compound & space group & functional & shear modulus [GPa] & Young's modulus [GPa] & Poisson ratio & density [g/cm³] & hydrostatic bulk modulus [GPa] & universal anisotropy index & experiment \\
\hline
Nb-V-W compound Nb$_{6}$VW$_{2}$ & C2/m & DFT (r2SCAN) & 38.1 & 107 & 0.41 & 10.6 & 199 & 1.3 & - \\
CoPO$_{4}$ (cobalt(III) phosphate) & Pnma & r2SCAN+U & 56.2 & 130 & 0.16 & 3.82 & 59.9 & 0.39 & - \\
La$_{2}$Y$_{4}$Sn$_{3}$O$_{2}$ (lanthanum yttrium tin oxide) & I4/mmm & DFT (r2SCAN) & 43.8 & 110 & 0.25 & 5.99 & 74.0 & 0.39 & - \\
CoMo$_{2}$Sb$_{2}$O$_{10}$ & C2/c & r2SCAN+U & 26.8 & 67.4 & 0.26 & 5.40 & 44.8 & 2.0 & - \\
BiPdS & P213 & DFT (r2SCAN) & 32.7 & 87.6 & 0.34 & 9.03 & 91.1 & 0.14 & - \\
Ba-Y-Au compound BaYAu$_{2}$ & P4/mmm & DFT (r2SCAN) & 20.7 & 55.4 & 0.34 & 9.54 & 56.5 & 0.26 & - \\
TlNdS2 & R-3m & r2SCAN+rVV10 & 27.0 & 68.3 & 0.27 & 6.20 & 48.9 & 0.70 & - \\
K$_{3}$VO(CO$_{3}$)(O$_{2}$)$_{2}$ & Cm & DFT (r2SCAN) & 14.6 & 38.0 & 0.30 & 2.66 & 31.1 & 0.55 & - \\
GaHfTe (gallium hafnium telluride) & P4/nmm & DFT (r2SCAN) & 59.2 & 146 & 0.24 & 9.70 & 90.5 & 0.65 & - \\
PdPtSe$_{4}$ (palladium platinum selenide) & C2/m & r2SCAN+rVV10 & 31.3 & 79.4 & 0.27 & 8.40 & 42.5 & 3.4 & - \\
PdGeF$_{6}$ & P-31c & DFT (r2SCAN) & 30.2 & 75.9 & 0.26 & 5.01 & 51.8 & 1.6 & - \\
Mo-Zn-Ga compound Mo$_{2}$Zn$_{9}$Ga$_{3}$ & P-3m1 & DFT (r2SCAN) & 59.3 & 152 & 0.28 & 7.43 & 114 & 0.15 & - \\
Sc$_{2}$Ni$_{2}$Ge (scandium nickel germanide) & C2/c & DFT (r2SCAN) & 41.8 & 113 & 0.35 & 5.96 & 122 & 0.99 & - \\
PdSi (palladium monosilicide) & P4/nmm & DFT (r2SCAN) & 60.4 & 162 & 0.34 & 7.86 & 161 & 3.9 & PdSi (MnP type, Pnma): density 7.693 g/cm³ (X-ray density) \\
SrZnOS (strontium zinc oxysulfide) & P6$_{3}$mc & DFT (r2SCAN) & 33.5 & 86.8 & 0.29 & 4.35 & 69.5 & 0.06 & - \\
Ba$_{3}$Zn$_{2}$Si$_{2}$ (barium zinc silicide) & C2/m & DFT (r2SCAN) & 12.8 & 33.4 & 0.30 & 4.65 & 27.4 & 0.98 & - \\